Relaxed structures from a DFT study of these cases:
- an O vacancy with added N near the interface of amorphous SiO2 on β-Ga2O3(-201)
- an O vacancy near the interface of amorphous SiO2 on β-Ga2O3(-201)

They can include metastable forms and reference structures, such as a clean host or a free molecule. Learned potentials proposed many of the starting structures, and made any amorphous part.

A periodic cell (Ga60NO155Si33, charge +4, net moment 1 μB), relaxed in r2SCAN:
249
Lattice="10.5862 0 0 0.3246 10.5813 0 0 0 27.0751" pbc="T T T"
Ga 8.009 0.534 0.299
Ga 4.097 6.785 0.263
Ga 10.299 2.849 0.525
Ga 1.763 4.742 0.642
O 9.768 1.09 0.83
O 3.516 5.123 0.884
O 5.807 7.112 0.906
O 8.053 9.352 0.862
O 8.991 6.526 1.032
O 2.061 0.362 1.203
O 1.428 3.027 1.159
Ga 6.378 8.783 1.201
O 10.776 8.866 1.222
O 6.93 1.585 1.339
O 3.027 7.96 1.328
O 6.294 4.456 1.449
O 5.134 10.067 1.438
O 4.131 2.359 1.49
O 9.103 3.816 1.497
O 0.84 5.938 1.657
Ga 0.129 0.036 2.225
Ga 7.478 3.185 2.159
Ga 4.561 4.18 2.23
Ga 9.047 8.384 2.199
Ga 5.392 1.069 2.316
Ga 6.627 6.088 2.318
Ga 3.511 9.565 2.32
Ga 2.366 2.043 2.448
Ga 1.461 7.522 2.373
Ga 9.708 5.411 2.483
O 7.215 7.944 2.934
O 9.535 9.982 3.226
O 0.75 1.456 3.342
O 5.695 2.791 3.313
O 1.725 9.285 3.279
O 3.516 0.752 3.388
O 3.026 3.612 3.404
O 7.98 5.262 3.417
O 5.122 5.633 3.44
O 10.067 7.24 3.375
O 6.373 0.05 3.627
O 8.475 2.246 3.613
O 4.535 8.528 3.618
O 10.715 4.326 3.698
O 2.325 6.489 3.73
Ga 8.068 0.532 4.118
Ga 10.176 2.65 4.165
Ga 1.832 4.782 4.172
Ga 4.033 6.874 4.2
Ga 6.215 8.967 4.198
Ga 5.62 2.981 5.096
Ga 9.944 7.262 5.228
Ga 1.53 9.381 5.16
Ga 3.392 0.906 5.252
Ga 7.778 5.172 5.251
O 5.078 1.372 5.838
O 7.25 3.494 5.818
O 1.03 7.73 5.813
O 3.209 9.805 5.784
O 9.46 5.6 5.868
O 7.91 0.631 5.992
O 2.223 2.095 6.038
O 10.069 2.76 6.049
O 1.688 4.868 6.047
O 6.588 6.367 5.985
O 8.74 8.446 5.954
O 6.024 9.108 6.027
O 0.374 10.555 5.993
O 3.848 6.967 6.054
O 4.601 4.027 6.293
Ga 6.12 0.242 7.022
Ga 8.334 2.377 7.009
Ga 2.06 6.64 7.023
Ga 7.244 7.852 7.046
Ga 9.405 9.965 7.002
Ga 0.671 1.486 7.052
Ga 2.76 3.62 7.103
Ga 10.45 4.511 7.104
Ga 5.063 5.833 7.072
Ga 4.213 8.787 7.056
Ga 5.473 3.116 7.913
O 6.733 1.829 7.998
O 3.248 5.379 8.049
O 5.444 7.545 8.028
O 7.626 9.595 8.034
O 9.472 1.16 8.082
O 1.057 3.28 8.146
O 8.9 3.897 8.14
O 0.544 6.027 8.121
O 2.683 8.16 8.08
O 4.855 10.321 8.066
O 1.69 0.45 8.297
O 8.241 6.759 8.299
O 10.395 8.893 8.255
O 3.808 2.607 8.397
O 6.06 4.769 8.366
Ga 9.933 7.215 8.836
Ga 1.499 9.355 8.828
Ga 3.376 0.897 8.94
Ga 7.763 5.089 8.971
Ga 5.245 7.697 9.846
Ga 9.268 1.343 9.936
Ga 3.006 5.512 9.857
Ga 7.469 9.665 9.884
Ga 0.941 3.358 10.027
O 4.728 5.977 10.362
O 6.955 7.987 10.431
O 9.116 10.237 10.417
O 0.336 1.745 10.603
O 2.627 3.862 10.611
O 5.977 0.204 10.729
O 9.834 7.291 10.713
O 4.147 8.866 10.663
O 1.293 9.421 10.68
O 3.063 1.085 10.754
O 7.747 5.212 10.825
O 1.997 6.737 10.781
O 8.077 2.392 11.044
O 10.38 4.519 10.965
Ga 10.185 9.152 11.583
Ga 0.458 6.16 11.728
Ga 7.975 6.951 11.654
Ga 2.638 8.341 11.718
Ga 6.594 1.539 11.849
Ga 4.617 10.412 11.844
Ga 1.437 0.631 11.861
Ga 8.784 4.006 11.891
Ga 3.414 2.803 12.048
Ga 4.951 5.698 12.115
O 4.833 1.654 12.452
O 8.613 8.635 12.453
O 10.378 0.086 12.685
O 2.945 9.952 12.677
O 6.367 6.519 12.82
O 3.775 7.108 12.936
O 0.787 7.9 12.863
O 1.882 2.251 12.958
O 6.261 3.451 13.032
O 3.976 4.43 12.985
O 1.35 5.16 13.055
O 8.985 6.056 13.097
O 5.676 9.452 13.187
O 9.69 2.973 13.343
O 7.53 0.759 13.373
N 7.28 3.939 13.493
Ga 7.468 9.527 13.517
Ga 9.303 1.2 13.574
Ga 0.817 3.534 13.763
Ga 2.897 5.779 13.877
Ga 5.438 7.782 13.918
Si 8.502 6.757 14.536
Si 0.64 8.008 14.493
O 7.373 7.966 14.621
O 1.033 9.483 15.001
O 1.653 6.845 15.078
O 9.816 7.523 15.108
Si 7.164 4.143 15.359
O 9.4 0.619 15.535
O 0.736 4.202 15.479
O 7.993 5.514 15.504
O 4.649 7.37 15.466
O 7.739 2.677 15.718
O 5.608 4.242 15.776
O 3.104 5.212 15.831
Si 1.438 5.502 16.079
Si 0.644 10.547 16.15
O 1.27 1.254 16.33
Si 8.196 1.332 16.519
O 3.369 2.829 16.478
Si 4.197 4.197 16.597
O 6.979 0.354 16.897
Si 4.763 8.134 16.864
O 3.832 9.479 16.94
O 6.317 8.554 17.132
Si 2.21 2.116 17.377
O 0.805 6.029 17.411
O 0.487 9.709 17.487
O 9.045 1.743 17.798
Si 6.763 9.821 18.027
O 4.392 4.643 18.126
O 4.208 7.215 18.083
O 8.126 4.171 18.199
O 3.056 1.178 18.348
O 1.36 3.121 18.322
Si 3.804 10.219 18.404
O 6.448 6.155 18.809
O 9.106 6.47 18.824
O 5.39 10.206 18.849
Si 8.539 2.781 18.944
Si 4.842 6.004 18.942
Si 10.722 6.365 18.865
Si 0.961 9.333 19.015
O 8.003 9.51 19.013
Si 7.865 5.486 19.151
O 2.548 9.569 19.222
O 0.723 7.775 19.309
O 7.162 2.208 19.566
Si 0.723 3.556 19.779
O 0.616 5.17 19.821
O 9.811 2.939 19.912
O 10.489 10.2 19.891
Si 8.952 9.8 20.311
O 4.307 6.025 20.451
O 7.819 4.944 20.661
O 1.578 3.096 21.042
Si 6.887 1.591 21.058
O 7.939 0.386 21.166
O 5.36 1.089 21.186
O 9.119 8.525 21.292
O 3.265 10.411 21.747
Si 4.378 5.658 22.049
O 7.301 2.74 22.108
Si 7.25 4.356 22.07
Si 4.136 0.874 22.221
O 5.697 4.748 22.25
Si 2.338 3.394 22.445
O 3.02 4.858 22.443
O 0.904 8.829 22.52
O 3.517 2.316 22.552
Si 9.852 8.644 22.744
Si 2.154 9.839 22.84
O 4.534 6.958 23.003
O 8.236 4.947 23.187
O 1.149 0.603 23.403
O 9.269 9.989 23.455
O 4.77 0.319 23.603
O 9.383 7.336 23.575
O 1.309 3.176 23.714
O 3.085 9.231 24.012
Si 8.283 6.258 24.123
O 6.781 6.788 24.268
Si 0.79 1.798 24.392
Si 5.23 7.176 24.477
O 9.792 1.642 24.705
Si 4.408 9.92 24.674
Si 8.938 0.233 24.831
O 5.393 8.714 25.033
O 7.601 0.648 25.613
O 8.719 5.795 25.599
O 4.31 6.453 25.586
O 1.453 1.549 25.891
O 9.917 9.721 25.883
O 3.665 0.159 26.024
O 0.263 7.225 26.279
O 1.805 9.425 26.303
Si 2.172 0.271 26.615
Si 0.378 8.788 26.631
O 0.158 4.611 26.657
Si 9.814 6.032 26.722

A periodic cell (Ga60NO155Si33, charge +3, net moment 2 μB), relaxed in r2SCAN:
249
Lattice="10.5862 0 0 0.3246 10.5813 0 0 0 27.0751" pbc="T T T"
Ga 8.029 0.548 0.311
Ga 4.109 6.795 0.308
Ga 10.32 2.857 0.543
Ga 1.789 4.744 0.636
O 9.794 1.094 0.818
O 3.527 5.142 0.907
O 5.831 7.131 0.903
O 8.079 9.358 0.851
O 9.016 6.534 1.017
O 2.057 0.349 1.209
O 1.426 3.056 1.194
Ga 6.403 8.803 1.212
O 10.792 8.873 1.215
O 6.977 1.605 1.343
O 3.045 7.982 1.341
O 4.118 2.355 1.42
O 6.333 4.468 1.409
O 5.15 10.072 1.421
O 9.128 3.832 1.503
O 0.866 5.954 1.646
Ga 4.596 4.053 2.142
Ga 0.18 0.064 2.224
Ga 5.341 1.168 2.208
Ga 7.5 3.207 2.179
Ga 9.071 8.41 2.197
Ga 6.623 6.08 2.307
Ga 3.543 9.586 2.335
Ga 2.501 2.071 2.395
Ga 1.485 7.532 2.373
Ga 9.739 5.425 2.467
O 7.24 7.968 2.933
O 9.561 10.013 3.212
O 0.825 1.471 3.329
O 5.828 2.832 3.319
O 1.745 9.286 3.281
O 3.532 0.708 3.406
O 8.012 5.292 3.404
O 5.149 5.609 3.424
O 10.098 7.261 3.366
O 3.076 3.609 3.468
O 6.367 0.103 3.589
O 8.54 2.279 3.622
O 4.557 8.529 3.626
O 0.154 4.366 3.715
O 2.343 6.513 3.747
Ga 8.065 0.573 4.059
Ga 10.254 2.658 4.129
Ga 1.879 4.785 4.153
Ga 4.075 6.855 4.167
Ga 6.231 9.022 4.163
Ga 5.667 3.025 5.064
Ga 1.599 9.39 5.144
Ga 3.453 0.922 5.23
Ga 7.829 5.194 5.227
Ga 10.001 7.275 5.211
O 7.29 3.535 5.841
O 1.073 7.757 5.83
O 3.257 9.832 5.814
O 5.125 1.424 5.858
O 9.502 5.628 5.877
O 8.805 8.466 5.947
O 7.962 0.655 5.961
O 2.296 2.105 6.05
O 10.144 2.776 6.031
O 1.733 4.886 6.048
O 6.649 6.392 5.981
O 3.901 6.986 6.04
O 6.08 9.142 6.012
O 0.449 10.566 5.984
O 4.652 4.055 6.282
Ga 6.186 0.277 6.993
Ga 0.751 1.495 7.015
Ga 8.399 2.398 6.956
Ga 5.121 5.857 7.044
Ga 2.121 6.658 7.004
Ga 7.299 7.89 7.016
Ga 4.279 8.809 7.042
Ga 9.471 9.981 6.954
Ga 2.829 3.638 7.08
Ga 10.527 4.528 7.073
Ga 5.542 3.129 7.866
O 9.552 1.169 8.027
O 6.816 1.853 8
O 3.313 5.399 8.031
O 5.508 7.57 8.019
O 7.692 9.643 8.019
O 1.134 3.3 8.139
O 8.979 3.901 8.124
O 0.605 6.05 8.118
O 2.758 8.171 8.086
O 4.929 10.341 8.075
O 1.748 0.483 8.321
O 6.11 4.79 8.346
O 8.302 6.81 8.275
O 10.455 8.936 8.262
O 3.88 2.638 8.402
Ga 9.997 7.247 8.815
Ga 1.574 9.37 8.813
Ga 3.45 0.926 8.936
Ga 7.828 5.123 8.871
Ga 9.413 1.317 9.842
Ga 3.106 5.545 9.826
Ga 5.332 7.735 9.833
Ga 7.517 9.762 9.859
Ga 1.046 3.393 9.998
O 4.813 6.013 10.361
O 7.037 8.077 10.406
O 9.187 10.259 10.427
O 0.426 1.787 10.601
O 2.719 3.913 10.628
O 6.033 0.307 10.733
O 7.835 5.266 10.721
O 2.114 6.788 10.747
O 9.911 7.314 10.705
O 4.262 8.906 10.692
O 1.384 9.434 10.681
O 3.155 1.109 10.768
O 10.509 4.591 10.904
O 8.334 2.289 11.158
Ga 8.023 7.005 11.606
Ga 10.271 9.149 11.58
Ga 0.61 6.198 11.68
Ga 2.744 8.382 11.712
Ga 8.893 4.185 11.819
Ga 1.539 0.654 11.858
Ga 6.622 1.624 11.889
Ga 4.704 10.476 11.86
Ga 3.46 2.892 12.094
Ga 4.973 5.759 12.126
O 4.897 1.791 12.507
O 8.712 8.626 12.49
O 10.452 0.14 12.641
O 6.911 3.629 12.728
O 6.392 6.642 12.731
O 3.032 9.987 12.695
Ga 9.253 1.435 12.857
O 3.8 7.155 12.94
O 0.808 7.874 12.857
O 1.908 2.31 12.952
O 8.884 5.925 13.042
O 4.062 4.491 13.067
O 1.441 5.205 13.065
O 5.778 9.534 13.232
O 7.595 0.789 13.32
O 9.667 3.162 13.273
Ga 7.591 9.548 13.559
Ga 0.825 3.591 13.751
N 6.435 3.846 13.846
Ga 5.49 7.847 13.91
Ga 2.968 5.844 13.972
Si 8.426 6.612 14.505
Si 0.586 7.928 14.485
O 7.405 7.921 14.623
O 0.878 9.414 14.985
O 1.671 6.848 15.121
O 9.808 7.272 15.055
O 7.842 5.376 15.442
O 4.639 7.321 15.41
O 0.675 4.221 15.466
Si 6.974 4.016 15.553
O 9.201 0.367 15.699
O 7.659 2.587 15.784
O 3.049 5.175 15.943
Si 1.383 5.497 16.105
O 5.515 4.155 16.202
Si 0.451 10.436 16.174
O 1.079 1.16 16.361
Si 8.089 1.209 16.565
O 3.182 2.767 16.572
Si 4.016 4.113 16.81
Si 4.694 8.05 16.844
O 3.748 9.383 16.934
O 6.791 0.331 16.963
O 6.237 8.476 17.158
Si 2.016 1.995 17.417
O 0.713 6.011 17.426
O 0.477 9.524 17.486
O 8.907 1.647 17.869
O 4.11 7.103 18.024
Si 6.643 9.761 18.059
O 8.06 4.121 18.188
O 2.874 1.04 18.364
O 1.183 3.003 18.371
O 4.095 4.559 18.352
Si 3.686 10.099 18.414
O 6.302 6.019 18.789
O 8.97 6.441 18.783
Si 10.586 6.307 18.869
O 5.259 10.1 18.884
Si 8.419 2.728 18.962
Si 4.696 5.952 18.994
Si 0.885 9.219 19.033
O 7.894 9.465 19.038
Si 7.753 5.431 19.136
O 2.48 9.399 19.257
O 0.593 7.684 19.395
O 7.01 2.238 19.583
Si 0.569 3.483 19.817
O 0.439 5.092 19.811
O 10.42 10.148 19.858
O 9.661 2.867 19.975
Si 8.881 9.787 20.302
O 4.225 6.129 20.509
O 7.745 4.923 20.656
O 7.905 0.415 21.127
Si 6.807 1.584 21.066
O 1.456 3.086 21.078
O 5.298 1.036 21.177
O 9.04 8.53 21.306
O 3.193 10.399 21.734
O 7.209 2.729 22.127
Si 7.178 4.346 22.073
Si 4.31 5.673 22.081
Si 4.064 0.86 22.204
O 5.626 4.749 22.233
Si 2.274 3.389 22.447
O 2.951 4.857 22.439
O 3.465 2.32 22.489
O 0.842 8.832 22.524
Si 9.789 8.648 22.75
Si 2.105 9.825 22.85
O 4.489 6.949 23.049
O 8.175 4.942 23.177
O 1.13 0.596 23.43
O 9.211 9.998 23.451
O 4.699 0.33 23.59
O 9.328 7.332 23.57
O 1.286 3.169 23.741
O 3.054 9.206 23.998
Si 8.249 6.241 24.135
O 6.746 6.758 24.307
Si 0.769 1.791 24.421
Si 5.204 7.177 24.51
O 9.768 1.64 24.705
Si 4.37 9.914 24.664
Si 8.915 0.23 24.837
O 5.385 8.728 25.004
O 7.587 0.64 25.627
O 8.733 5.772 25.589
O 4.279 6.48 25.621
O 1.435 1.554 25.913
O 9.92 9.714 25.86
O 3.649 0.155 26.008
O 0.264 7.234 26.255
O 1.802 9.437 26.293
Si 2.172 0.278 26.631
O 0.179 4.618 26.649
Si 0.381 8.792 26.627
Si 9.83 6.032 26.712

A periodic cell (Ga60NO155Si33, charge +1), relaxed in r2SCAN:
249
Lattice="10.5862 0 0 0.3246 10.5813 0 0 0 27.0751" pbc="T T T"
Ga 8.016 0.568 0.348
Ga 4.106 6.822 0.299
Ga 10.29 2.882 0.611
Ga 1.772 4.761 0.673
O 9.792 1.106 0.834
O 3.522 5.157 0.876
O 5.823 7.152 0.919
O 8.064 9.376 0.883
O 8.998 6.549 1.051
O 2.067 0.341 1.223
O 1.429 3.048 1.172
O 10.786 8.885 1.246
Ga 6.392 8.818 1.296
O 6.957 1.624 1.375
O 6.312 4.476 1.443
O 3.042 7.992 1.367
O 4.113 2.367 1.455
O 9.094 3.86 1.545
O 5.141 10.089 1.483
O 0.847 5.972 1.675
Ga 7.475 3.22 2.244
Ga 4.572 4.074 2.176
Ga 9.06 8.427 2.237
Ga 0.174 0.07 2.258
Ga 5.329 1.185 2.275
Ga 6.598 6.091 2.34
Ga 2.489 2.083 2.419
Ga 1.487 7.539 2.416
Ga 3.535 9.595 2.395
Ga 9.715 5.45 2.526
O 7.222 7.982 2.967
O 9.55 10.029 3.236
O 0.81 1.497 3.33
O 1.733 9.298 3.318
O 5.808 2.846 3.373
O 7.979 5.306 3.444
O 5.116 5.626 3.437
O 10.072 7.274 3.406
O 3.511 0.728 3.45
O 3.043 3.64 3.461
O 6.373 0.096 3.617
O 8.541 2.271 3.638
O 0.151 4.362 3.724
O 4.558 8.524 3.659
O 2.341 6.512 3.767
Ga 8.061 0.578 4.122
Ga 10.243 2.664 4.187
Ga 1.861 4.797 4.214
Ga 4.063 6.862 4.237
Ga 6.219 9.031 4.235
Ga 5.645 3.035 5.133
Ga 1.568 9.408 5.206
Ga 3.417 0.936 5.291
Ga 7.791 5.226 5.285
Ga 9.962 7.307 5.269
O 7.284 3.546 5.849
O 1.059 7.754 5.835
O 3.244 9.829 5.833
O 5.107 1.415 5.869
O 9.486 5.636 5.876
O 0.089 0.019 6.006
O 7.937 0.679 6.002
O 6.601 6.421 6.018
O 8.755 8.5 5.977
O 2.26 2.132 6.083
O 10.121 2.792 6.066
O 1.716 4.896 6.088
O 3.867 6.982 6.09
O 6.043 9.157 6.066
O 4.626 4.064 6.34
Ga 8.373 2.421 7.012
Ga 9.43 10.016 7.023
Ga 6.147 0.297 7.059
Ga 0.722 1.518 7.093
Ga 10.494 4.543 7.122
Ga 5.079 5.878 7.129
Ga 2.09 6.665 7.071
Ga 7.25 7.92 7.097
Ga 4.243 8.83 7.123
Ga 2.789 3.655 7.167
O 6.779 1.883 8.021
Ga 5.504 3.155 7.962
O 9.524 1.194 8.079
O 8.936 3.934 8.123
O 3.269 5.406 8.116
O 0.552 6.074 8.118
O 5.457 7.583 8.087
O 2.712 8.189 8.105
O 7.644 9.677 8.078
O 4.894 10.372 8.111
O 1.091 3.315 8.192
O 10.453 8.935 8.231
O 1.753 0.472 8.328
O 8.276 6.815 8.277
O 3.847 2.632 8.44
O 6.094 4.812 8.39
Ga 9.96 7.278 8.84
Ga 7.815 5.139 8.938
Ga 1.542 9.384 8.868
Ga 3.424 0.929 9.034
Ga 9.387 1.307 9.934
Ga 5.266 7.717 9.941
Ga 3.058 5.522 9.955
Ga 7.435 9.842 9.963
Ga 0.986 3.398 10.1
O 4.756 6.008 10.446
O 6.98 8.115 10.411
O 9.181 10.203 10.375
O 0.466 1.723 10.575
O 2.684 3.866 10.687
O 7.812 5.306 10.749
O 9.858 7.329 10.691
O 4.174 8.941 10.682
O 1.336 9.414 10.701
O 3.152 1.127 10.836
O 1.995 6.756 10.784
O 5.996 0.408 10.853
O 10.377 4.532 10.963
O 8.368 2.212 11.245
Ga 8 7.031 11.586
Ga 10.226 9.152 11.61
Ga 0.454 6.157 11.725
Ga 2.682 8.361 11.748
Ga 1.489 0.667 11.922
O 6.137 3.647 11.94
Ga 8.71 4.127 12.01
Ga 5.319 5.291 12.03
Ga 4.645 10.464 11.964
Ga 6.495 1.723 12.147
Ga 3.462 2.835 12.221
O 8.644 8.634 12.464
O 10.389 0.134 12.652
O 6.363 6.579 12.703
O 2.942 9.979 12.725
O 4.738 1.605 12.8
Ga 9.165 1.41 12.933
O 0.715 7.867 12.864
O 1.872 2.284 13.013
O 8.974 5.987 12.974
O 3.69 7.258 12.97
N 7.111 3.553 13.107
O 3.986 4.504 13.06
O 1.34 5.181 13.082
O 5.718 9.438 13.218
O 7.546 0.689 13.421
O 9.696 3.086 13.395
Ga 7.515 9.476 13.594
Ga 0.807 3.56 13.82
Ga 2.921 5.847 13.803
Ga 5.364 7.739 13.801
Si 8.406 6.58 14.446
Si 0.537 7.903 14.493
O 7.381 7.865 14.6
Si 6.933 3.877 14.865
O 0.858 9.389 14.993
O 1.655 6.854 15.094
O 9.772 7.229 15.083
O 7.765 5.26 15.175
O 4.721 7.29 15.426
O 5.444 4.014 15.526
O 0.713 4.209 15.537
O 7.611 2.571 15.567
O 9.233 0.393 15.66
O 3.091 5.2 15.829
Si 1.453 5.512 16.073
Si 0.461 10.45 16.147
O 1.115 1.159 16.338
Si 8.077 1.28 16.422
O 3.216 2.783 16.44
Si 4.147 4.096 16.481
Si 4.776 8.052 16.816
O 6.824 0.366 16.911
O 3.828 9.388 16.904
O 6.309 8.499 17.162
Si 2.086 2.029 17.33
O 0.855 6.038 17.437
O 0.496 9.556 17.483
O 8.888 1.749 17.73
O 4.483 4.541 18.007
O 4.19 7.118 18.021
Si 6.708 9.808 18.019
O 8.112 4.193 18.209
O 2.976 1.091 18.273
O 1.277 3.018 18.337
Si 3.765 10.145 18.352
O 6.436 6.15 18.831
O 9.091 6.493 18.798
Si 8.443 2.765 18.885
Si 4.839 5.904 18.856
Si 10.706 6.331 18.855
O 5.329 10.155 18.855
Si 0.961 9.246 19.004
O 7.961 9.53 19.016
Si 7.862 5.496 19.144
O 2.549 9.477 19.216
O 0.717 7.706 19.401
O 7.062 2.244 19.562
Si 0.61 3.479 19.757
O 0.508 5.092 19.798
O 9.707 2.85 19.887
O 10.5 10.154 19.864
Si 8.953 9.813 20.277
O 4.278 5.904 20.372
O 7.839 4.986 20.676
Si 6.891 1.591 21.045
O 8.009 0.445 21.123
O 1.437 3.068 21.061
O 5.404 0.988 21.221
O 9.077 8.56 21.301
O 3.267 10.355 21.734
Si 4.362 5.609 21.982
O 7.294 2.74 22.103
Si 7.258 4.357 22.056
Si 4.115 0.854 22.184
O 5.695 4.726 22.222
O 3.508 2.322 22.354
Si 2.301 3.371 22.392
O 2.991 4.833 22.39
O 0.871 8.821 22.535
Si 9.811 8.663 22.75
Si 2.143 9.814 22.833
O 4.508 6.907 22.949
O 8.242 4.921 23.196
O 1.165 0.601 23.364
O 9.254 10.011 23.477
O 4.652 0.428 23.646
O 9.322 7.35 23.567
O 1.371 3.145 23.73
O 3.068 9.207 24.009
Si 8.265 6.236 24.134
O 6.735 6.682 24.265
Si 0.854 1.765 24.412
Si 5.208 7.17 24.421
O 9.859 1.624 24.741
Si 4.4 9.905 24.654
O 5.471 8.735 24.814
Si 8.964 0.24 24.869
O 7.638 0.685 25.646
O 8.724 5.814 25.611
O 4.272 6.578 25.588
O 1.575 1.497 25.863
O 9.925 9.704 25.891
O 3.719 0.014 26.079
O 0.26 7.232 26.291
O 1.808 9.411 26.311
Si 2.227 0.225 26.654
O 0.149 4.629 26.688
Si 0.384 8.789 26.665
Si 9.812 6.045 26.752
